{"formula": "Ni3AgCu2Sn2", "sg": "P-4m2", "case": "Au substituting for Ag, 1 in 4", "xc": "hybrid DFT (HSE06)", "remark": "doubtful: it relaxed to a cell whose proportions differ from the given one's by over 8%", "electronic density of states near the Fermi level (within about 0.4 eV) [states/eV per atom]": 0.348}
{"formula": "LaYMn₄Si₄", "sg": "P4/mmm, No. 123", "xc": "HSEsol", "electronic density of states near the Fermi level (within about 0.4 eV) [states/eV per atom]": 0.284, "spin polarization near the Fermi level [%]": -32.86, "maximum spin magnetic moment on a single atom [μ_B]": 4.075}
{"formula": "Sr9In3O2", "sg": "P-3m1", "case": "neutral In vacancy (site 1 of 2), 28-atom cell", "xc": "rev-vdW-DF2", "electronic density of states near the Fermi level (within about 0.4 eV) [states/eV per atom]": 0.731}
{"formula": "chalcopyrite (CuFeS₂)", "xc": "DFT (r2SCAN)", "remark": "not the ground state; doubtful", "electronic density of states near the Fermi level (within about 0.4 eV) [states/eV per atom]": 0.740}
{"formula": "TaWV2S8", "sg": "P3m1", "xc": "r2SCAN+D3(BJ)", "electronic density of states near the Fermi level (within about 0.4 eV) [states/eV per atom]": 0.280, "spin polarization near the Fermi level [%]": -17.74, "maximum spin magnetic moment on a single atom [μ_B]": 0.988}
{"formula": "MoPd₆Al", "sg": "P4/mmm, No. 123", "xc": "HSE12s", "electronic density of states near the Fermi level (within about 0.4 eV) [states/eV per atom]": 0.302, "spin polarization near the Fermi level [%]": 40.52, "maximum spin magnetic moment on a single atom [μ_B]": 1.666}
{"formula": "TaPt9Ga2", "sg": "P4/mmm", "case": "neutral Pt vacancy (site 1 of 4), 24-atom cell", "xc": "HISS", "electronic density of states near the Fermi level (within about 0.4 eV) [states/eV per atom]": 0.327}
{"formula": "Zr₅Pb₃P", "sg": "P6₃/mcm, No. 193", "case": "neutral zirconium vacancy (VZr) (17-fold site), 36-atom supercell", "xc": "BEEF-vdW", "electronic density of states near the Fermi level (within about 0.4 eV) [states/eV per atom]": 0.603}
{"formula": "SnGe₃Si₁₀", "sg": "R3m, No. 160", "case": "indium incorporated on the germanium sublattice (InGe) (site 2 of 3), 1 in every 9 substituted", "xc": "hybrid DFT (HSE06)", "electronic density of states near the Fermi level (within about 0.4 eV) [states/eV per atom]": 0.067}
{"formula": "MnRh₂TeO₈", "sg": "P2/m, No. 10", "xc": "DFT (PBEsol)", "electronic density of states near the Fermi level (within about 0.4 eV) [states/eV per atom]": 0.411, "spin polarization near the Fermi level [%]": 10.12, "maximum spin magnetic moment on a single atom [μ_B]": 2.088}
{"formula": "ordered Sn₀.₂₅Ge₀.₇₅", "sg": "R3m, No. 160", "case": "phosphorus incorporated on the germanium sublattice (PGe) (next to 4 Ge), 8.33% P doping", "xc": "DFT (PBEsol)", "electronic density of states near the Fermi level (within about 0.4 eV) [states/eV per atom]": 0.184}
{"formula": "SrMg₂Zn₂Ge₂", "sg": "R3̄m, No. 166", "case": "indium incorporated on the germanium sublattice (InGe), 1 in every 8 substituted", "xc": "DFT (PBEsol)", "electronic density of states near the Fermi level (within about 0.4 eV) [states/eV per atom]": 0.259}